A 2D slab of GeBiSbTe4 (uniaxially strained by +3% along a shortest lattice vector, transverse dimensions unchanged) was studied in PBE, where its IP equals 5.14 eV.
A sheet of Pb2SSe was studied in LDA (remark: doubtful), where its IP equals 4.54 eV.
A 2D slab of WPCl (strained +1% along both in-plane axes) was studied in HSE06@PBE (remark: doubtful), where its IP equals 6.59 eV.
Within PBE, a 2D slab of Hf2Sn2TeS3Se4 (strained +1% along both in-plane axes) is found to have an IP of 5.92 eV.
A 2D slab of HfSSe (strained -1% along both in-plane axes) was studied in LDA, where its IP equals 5.69 eV.
A 2D slab of MoO3 was studied in LDA, where its IP equals 8.60 eV.
A 2D slab of Ga2SeS (uniaxial strain ε_xx = -1%, x ∥ shortest lattice vector) was studied in PBE (remark: doubtful), where its IP equals 5.92 eV.
Within SCAN, a sheet of W2SSe3 (+3% uniaxial strain in its plane, at right angles to a shortest lattice vector) (remark: doubtful) is found to have an IP of 5.35 eV.